With PBEsol ΔSCF on r²SCAN+rVV10 geometries, we obtain for a C atom (in a molecule with no bond to the surface; bonded to 2 H and 2 C; one of 2 alike) of intact adsorbed BuSH on SiO<sub>2</sub>(101) (α-cristobalite, single SiOH: 4.9 nm⁻²) (coverage 0.61 × 10¹⁴ cm⁻²) (remark: not checked against measurements) a core-level C 1s binding-energy shift (relative to C bonded to 2 H and 2 C in gaseous BuSH, the lower in binding energy of 2 such) of -0.47 eV.